First-principles data

We ran DFT (r2SCAN) on W₂CuLuO₈ (P2/c, no. 13) and found that its mean Bader basin volume (Lu) is 11.8 Å³, its mean Bader basin volume (Cu) is 10.9 Å³, its mean Bader basin volume (W) is 9.1 Å³ and its mean Bader basin volume (O) is 12.8 Å³. When Ba2ScNpO6 (Fm-3m) is calculated with r²SCAN+U, the mean Bader basin volume (Ba) is 23.1 Å³, the mean Bader basin volume (Sc) is 8.3 Å³, the mean Bader basin volume (Np) is 14.3 Å³ and the mean Bader basin volume (O) is 14.0 Å³. We ran DFT (r2SCAN) on AgPd₈La₃ (R3m, no. 160) and found that its mean Bader basin volume (La) is 20.5 Å³, its mean Bader basin volume (Pd) is 18.7 Å³ and its mean Bader basin volume (Ag) is 20.3 Å³. When InAu₂RhBa₈ (P2/m, no. 10) is calculated with DFT (r2SCAN), the mean Bader basin volume (Ba) is 44.5 Å³, the mean Bader basin volume (Rh) is 47.0 Å³, the mean Bader basin volume (Au) is 55.8 Å³ and the mean Bader basin volume (In) is 79.0 Å³. When manganese dioxide (Pbcn, no. 60) is calculated with r²SCAN+U, the mean Bader basin volume (Mn) is 6.6 Å³ and the mean Bader basin volume (O) is 10.4 Å³. We ran DFT (r2SCAN) on Fe₇Y₃B₂ (P6₃/mmc, no. 194) and found that its mean Bader basin volume (Y) is 14.6 Å³, its mean Bader basin volume (Fe) is 14.9 Å³ and its mean Bader basin volume (B) is 10.4 Å³. When MnOF (C2/m) is calculated with r²SCAN+U, the mean Bader basin volume (Mn) is 8.0 Å³, the mean Bader basin volume (O) is 13.0 Å³ and the mean Bader basin volume (F) is 12.5 Å³. We ran r²SCAN+rVV10 on AmNa₃Br₆ (R3, no. 146) and found that its mean Bader basin volume (Na) is 9.6 Å³, its mean Bader basin volume (Am) is 20.9 Å³ and its mean Bader basin volume (Br) is 42.2 Å³. When MgAg3Ga7 (P3m1) is calculated with DFT (r2SCAN), the mean Bader basin volume (Mg) is 6.2 Å³, the mean Bader basin volume (Ag) is 20.4 Å³ and the mean Bader basin volume (Ga) is 18.8 Å³. When Y2Sc4C3S3 (C2/c) is calculated with DFT (r2SCAN), the mean Bader basin volume (Y) is 13.6 Å³, the mean Bader basin volume (Sc) is 10.1 Å³, the mean Bader basin volume (C) is 19.2 Å³ and the mean Bader basin volume (S) is 24.9 Å³. When Li4CrO4 (Cmcm) is calculated with r²SCAN+U, the mean Bader basin volume (Li) is 3.0 Å³, the mean Bader basin volume (Cr) is 8.3 Å³ and the mean Bader basin volume (O) is 16.5 Å³. We ran DFT (r2SCAN) on La3Ag2Ga9 (Immm) and found that its mean Bader basin volume (La) is 22.6 Å³, its mean Bader basin volume (Ag) is 21.0 Å³ and its mean Bader basin volume (Ga) is 19.8 Å³. We ran DFT (r2SCAN) on Y10Ga3Si3 (P-62m) and found that its mean Bader basin volume (Y) is 19.5 Å³, its mean Bader basin volume (Ga) is 35.5 Å³ and its mean Bader basin volume (Si) is 35.9 Å³. We ran DFT (r2SCAN) on Ac2Au3Al4Sn (P-4m2) and found that its mean Bader basin volume (Ac) is 25.5 Å³, its mean Bader basin volume (Au) is 33.6 Å³, its mean Bader basin volume (Al) is 10.8 Å³ and its mean Bader basin volume (Sn) is 29.4 Å³. When lithium tetrachloroaurate (C2/c, no. 15) is calculated with DFT (r2SCAN), the mean Bader basin volume (Li) is 3.7 Å³, the mean Bader basin volume (Au) is 19.5 Å³ and the mean Bader basin volume (Cl) is 31.0 Å³. We ran DFT (r2SCAN) on GaZnEr (P6₃/mmc, no. 194) and found that its mean Bader basin volume (Er) is 16.7 Å³, its mean Bader basin volume (Zn) is 18.7 Å³ and its mean Bader basin volume (Ga) is 22.8 Å³. We ran DFT (r2SCAN) on CoTa₈ (I4/mmm, no. 139) and found that its mean Bader basin volume (Ta) is 17.4 Å³ and its mean Bader basin volume (Co) is 15.8 Å³. When ZnMn₄Ta (F-43m, no. 216) is calculated with DFT (r2SCAN), the mean Bader basin volume (Ta) is 16.0 Å³, the mean Bader basin volume (Mn) is 12.6 Å³ and the mean Bader basin volume (Zn) is 13.5 Å³. When silver indium telluride (Pna2₁, no. 33) is calculated with r²SCAN+rVV10, the mean Bader basin volume (Ag) is 25.5 Å³, the mean Bader basin volume (In) is 24.6 Å³ and the mean Bader basin volume (Te) is 41.8 Å³. We ran DFT (r2SCAN) on In₃IrMgLa (Pmma, no. 51) and found that its mean Bader basin volume (La) is 24.4 Å³, its mean Bader basin volume (Mg) is 6.5 Å³, its mean Bader basin volume (Ir) is 28.9 Å³ and its mean Bader basin volume (In) is 26.0 Å³. We ran r²SCAN+rVV10 on vacancy-ordered double perovskite cesium hexachlorotitanate and found that its mean Bader basin volume (Cs) is 34.9 Å³, its mean Bader basin volume (Ti) is 8.2 Å³ and its mean Bader basin volume (Cl) is 30.3 Å³. When RhFe₄Zr₅ (P4/mmm, no. 123) is calculated with DFT (r2SCAN), the mean Bader basin volume (Zr) is 14.6 Å³, the mean Bader basin volume (Fe) is 18.5 Å³ and the mean Bader basin volume (Rh) is 21.7 Å³. We ran DFT (r2SCAN) on Ce3Pb4Sn3 (Cmmm) and found that its mean Bader basin volume (Ce) is 23.4 Å³, its mean Bader basin volume (Pb) is 30.7 Å³ and its mean Bader basin volume (Sn) is 32.3 Å³. We ran DFT (r2SCAN) on CdNaAsO₄ (Pnma, no. 62) and found that its mean Bader basin volume (Na) is 8.4 Å³, its mean Bader basin volume (Cd) is 15.3 Å³, its mean Bader basin volume (As) is 7.9 Å³ and its mean Bader basin volume (O) is 16.0 Å³.